Calculated properties

[GFN1-xTB (tight binding)] zinc blende aluminum phosphide (space group F-43m, no. 216), [111] axis strained uniaxially by +2.4%: E_strained − E_unstrained = 4.463 meV atom⁻¹, uniaxial stress (tension positive) = 2.765 GPa
[PBEsol] α-PbO2-type GeO2 (space group Pbcn), +0.75% biaxial strain in the (001) plane: E_strained − E_unstrained = 1.378 meV atom⁻¹, average in-plane stress (σxx + σyy)/2 (tensile > 0) = 3.144 GPa
[GFN1-xTB (tight binding)] lonsdaleite germanium, +1.6% isotropic strain within the (0001) plane: E_strained − E_unstrained = 5.343 meV atom⁻¹, average in-plane stress (σxx + σyy)/2 (tensile > 0) = 2.156 GPa
[PET-OMAD-S (machine-learned potential)] BN (space group F-43m), +1% biaxial strain in the (111) plane: E_strained − E_unstrained = 3.446 meV atom⁻¹, average in-plane stress (σxx + σyy)/2 (tensile > 0) = 9.312 GPa
[PET-MAD-S 1.6 (machine-learned potential)] CdSe (cadmium selenide) (space group Fm-3m, no. 225), -1.2% isotropic strain within the (110) plane: E_strained − E_unstrained = 2.454 meV atom⁻¹, average in-plane stress (σxx + σyy)/2 (tensile > 0) = -1.401 GPa
[r2SCAN+D4] InGa3Te2Se2 (space group R3m), -0.5% biaxial strain in the (0001) plane: E_strained − E_unstrained = 0.429 meV atom⁻¹, average in-plane stress (σxx + σyy)/2 (tensile > 0) = -0.485 GPa
[rev-vdW-DF2] mercury tin selenide HgSnSe (space group Cmme, no. 67), +2% isotropic strain within the (001) plane (remark: doubtful): E_strained − E_unstrained = 6.757 meV atom⁻¹
[SevenNet-l3i5 (machine-learned potential)] InGa3PSb2As (space group Pmm2), -3% uniaxial strain along [001], other dimensions held: E_strained − E_unstrained = 5.859 meV atom⁻¹, uniaxial stress (tension positive) = -2.342 GPa
[PBEsol] Mg2ZnN2 (space group I4/mmm), -2.4% biaxial strain in the (100) plane: E_strained − E_unstrained = 16.27 meV atom⁻¹, average in-plane stress (σxx + σyy)/2 (tensile > 0) = -9.002 GPa
[HSE06] NbP2 (niobium diphosphide) (space group C2/m, no. 12), +0.5% isotropic strain within the (001) plane (remark: doubtful: the cell isn't fully relaxed): E_strained − E_unstrained = 0.900 meV atom⁻¹, average in-plane stress (σxx + σyy)/2 (tensile > 0) = 1.748 GPa
[r2SCAN+SOC] AlIn2AsSb2 (space group P3m1, no. 156), +2% equibiaxial strain in (0001), other strain components zero: E_strained − E_unstrained = 8.910 meV atom⁻¹, average in-plane stress (σxx + σyy)/2 (tensile > 0) = 2.209 GPa
[HSE06] rutile lead dioxide, +1.5% isotropic strain within the (110) plane: E_strained − E_unstrained = 7.756 meV atom⁻¹, average in-plane stress (σxx + σyy)/2 (tensile > 0) = 5.771 GPa
[r2SCAN] tetragonal scheelite bismuth vanadate (space group I4_1/a, no. 88), +2% [001] uniaxial strain, lateral dimensions fixed: E_strained − E_unstrained = 2.789 meV atom⁻¹, uniaxial stress (tension positive) = 3.415 GPa
[PBEsol] orthorhombic magnesium silicon nitride, +1.5% isotropic strain within the (100) plane: E_strained − E_unstrained = 5.097 meV atom⁻¹, average in-plane stress (σxx + σyy)/2 (tensile > 0) = 5.048 GPa
[rev-vdW-DF2] Sr3Ca5As4 (space group C2), +1.12% shear strain between [010] and [001]: E_strained − E_unstrained = 0.071 meV atom⁻¹, shearing stress = 0.160 GPa
[LDA] wurtzite boron phosphide, -2% isotropic strain within the (0001) plane: E_strained − E_unstrained = 14.91 meV atom⁻¹, average in-plane stress (σxx + σyy)/2 (tensile > 0) = -10.65 GPa